DFT results

r²SCAN run on Co0.49Fe0.33Nb0.18 metallic glass (remark: a learned potential made the glass; this method failed its lab check) finished: κ_ph at 300 K = 0.84 W/m-K
r²SCAN run on Co0.72Ta0.12B0.11Fe0.05 metallic glass (remark: a learned potential made the glass; this method failed its lab check) finished: κ_ph at 300 K = 0.76 W/m-K
r²SCAN run on Co0.89P0.11 metallic glass (remark: a learned potential made the glass; some cells are partly ordered; this method failed its lab check) finished: κ_ph at 300 K = 0.94 W/m-K
r²SCAN run on Fe0.68B0.26Zr0.06 metallic glass (remark: a learned potential made the glass; this method failed its lab check) finished: κ_ph at 300 K = 0.81 W/m-K
r²SCAN run on a-Mo0.44B0.4Co0.1W0.06 (remark: a learned potential made the glass; this method failed its lab check) finished: κ_ph at 300 K = 0.63 W/m-K
r²SCAN run on amorphous Co64Fe26B10 (remark: a learned potential made the glass; some cells are partly ordered; this method failed its lab check) finished: κ_ph at 300 K = 1 W/m-K
r²SCAN run on Ni0.76P0.14Ta0.1 metallic glass (remark: a learned potential made the glass; this method failed its lab check) finished: κ_ph at 300 K = 0.78 W/m-K
r²SCAN run on amorphous Fe57Co30Ta13 (remark: a learned potential made the glass; some cells are partly ordered; this method failed its lab check) finished: κ_ph at 300 K = 0.69 W/m-K